Simulation summary

## non-crystalline InGaZnO4, O atom (bonded to 1 In and 3 Zn; 2.79 Å from the defect) at an O vacancy holding one H (charge -1; as H on metal; the missing O was bonded to 1 Ga and 3 Zn; nearest metals Zn at 1.8 Å, Zn at 1.9 Å, Zn at 2.0 Å, Ga at 3.0 Å and In at 3.3 Å)
HSE06 on r2SCAN geometries results
remark: such values missed their lab check; a learned potential made the glass; it may ionize in a larger cell; metals trap two of the electrons, and in HSE06 such forms are almost never as stable as charge +1; the sign means little, as η is near 1
¹⁷O C_Q: 1.70 MHz